DFT results

With scalar-relativistic ωB97M-V, we obtain for the Ni–Re pair (neutral atoms, isolated) (lowest electronic state found, unrestricted calculation) (remark: unlike r2SCAN's) a N↑ − N↓ at 1.4 Å separation of 3. Calculations on the B–Na pair (neutral atoms, isolated) (lowest electronic state found, unrestricted calculation) with scalar-relativistic r2SCAN yield a N↑ − N↓ at 2 Å separation of 2 and a N↑ − N↓ at 2.2 Å separation of 2. With scalar-relativistic r2SCAN, we obtain for the Ge–Os pair (neutral atoms, isolated) (lowest electronic state found, unrestricted calculation) a N↑ − N↓ at 0.8 Å separation of 0.00, a N↑ − N↓ at 0.9 Å separation of 0.00, a N↑ − N↓ at 1 Å separation of 0.00, a N↑ − N↓ at 1.1 Å separation of 0.00, a N↑ − N↓ at 1.2 Å separation of 0.00 and a N↑ − N↓ at 1.4 Å separation of 2. With scalar-relativistic r2SCAN, we obtain for an isolated pair of neutral Ge and Y atoms (lowest electronic state found, spin-unrestricted) a N↑ − N↓ at 0.3 Å separation of 1, a N↑ − N↓ at 0.35 Å separation of 1, a N↑ − N↓ at 0.45 Å separation of 1, a N↑ − N↓ at 0.5 Å separation of 1, a N↑ − N↓ at 0.6 Å separation of 3 and a N↑ − N↓ at 0.7 Å separation of 3. With scalar-relativistic r2SCAN, we obtain for the N–Hg pair (neutral atoms, isolated) (lowest electronic state found, unrestricted calculation) a N↑ − N↓ at 1.8 Å separation of 3, a N↑ − N↓ at 2 Å separation of 3, a N↑ − N↓ at 2.2 Å separation of 3 and a N↑ − N↓ at 2.4 Å separation of 3. Calculations on the Li–Ne pair (neutral atoms, isolated) (lowest electronic state found, unrestricted calculation) with scalar-relativistic r2SCAN yield a N↑ − N↓ at 0.05 Å separation of 1, a N↑ − N↓ at 0.07 Å separation of 1, a N↑ − N↓ at 0.1 Å separation of 1, a N↑ − N↓ at 0.125 Å separation of 1, a N↑ − N↓ at 0.15 Å separation of 1 and a N↑ − N↓ at 0.2 Å separation of 1. Calculations on the He–Re pair (neutral atoms, isolated) (lowest electronic state found, unrestricted calculation) with scalar-relativistic r2SCAN yield a N↑ − N↓ at 0.1 Å separation of 3, a N↑ − N↓ at 0.125 Å separation of 3, a N↑ − N↓ at 0.15 Å separation of 3, a N↑ − N↓ at 0.2 Å separation of 3, a N↑ − N↓ at 0.25 Å separation of 3 and a N↑ − N↓ at 0.3 Å separation of 3. Calculations on the In–W pair (neutral atoms, isolated) (lowest electronic state found, unrestricted calculation) with scalar-relativistic ωB97M-V (remark: unlike r2SCAN's) yield a N↑ − N↓ at 1 Å separation of 1. Calculations on the Ni–Hf pair (neutral atoms, isolated) (lowest electronic state found, unrestricted calculation) with scalar-relativistic LDA (remark: unlike r2SCAN's) yield a N↑ − N↓ at 1.6 Å separation of 0.00 and a N↑ − N↓ at 1.8 Å separation of 0.00. Calculations on the He–Zr pair (neutral atoms, isolated) (lowest electronic state found, unrestricted calculation) with scalar-relativistic Hartree-Fock (remark: unlike r2SCAN's) yield a N↑ − N↓ at 0.125 Å separation of 6, a N↑ − N↓ at 0.15 Å separation of 6, a N↑ − N↓ at 0.3 Å separation of 6, a N↑ − N↓ at 0.6 Å separation of 2 and a N↑ − N↓ at 1.1 Å separation of 2. Calculations on the Na–Ir pair (neutral atoms, isolated) (lowest electronic state found, unrestricted calculation) with scalar-relativistic MP2 (remark: unlike r2SCAN's) yield a N↑ − N↓ at 0.7 Å separation of 4, a N↑ − N↓ at 0.8 Å separation of 4 and a N↑ − N↓ at 0.9 Å separation of 2. Calculations on the Mo–Lu pair (neutral atoms, isolated) (lowest electronic state found, unrestricted calculation) with scalar-relativistic r2SCAN (remark: spin-contaminated, so the true ground state's may differ) yield a N↑ − N↓ at 2.2 Å separation of 3. With scalar-relativistic LDA, we obtain for the Cr–Hf pair (neutral atoms, isolated) (lowest electronic state found, unrestricted calculation) (remark: unlike r2SCAN's) a N↑ − N↓ at 0.35 Å separation of 0.00 and a N↑ − N↓ at 2 Å separation of 2. With scalar-relativistic r2SCAN, we obtain for the Sc–Te pair (neutral atoms, isolated) (lowest electronic state found, unrestricted calculation) a N↑ − N↓ at 1.3 Å separation of 3, a N↑ − N↓ at 1.5 Å separation of 3, a N↑ − N↓ at 1.6 Å separation of 1, a N↑ − N↓ at 1.8 Å separation of 1, a N↑ − N↓ at 2 Å separation of 1 and a N↑ − N↓ at 2.2 Å separation of 1. With scalar-relativistic ωB97M-V, we obtain for the Ga–Ba pair (neutral atoms, isolated) (lowest electronic state found, unrestricted calculation) (remark: unlike r2SCAN's) a N↑ − N↓ at 0.6 Å separation of 1 and a N↑ − N↓ at 0.8 Å separation of 1. With scalar-relativistic r2SCAN, we obtain for the B–Lu pair (neutral atoms, isolated) (lowest electronic state found, unrestricted calculation) (remark: spin-contaminated, so the true ground state's may differ) a N↑ − N↓ at 2 Å separation of 2.